Simulation summary

- ordered Sn$_{0.75}$Si$_{0.25}$O$_2$ (C2, No. 5): LDA computed smallest direct gap 1.810 eV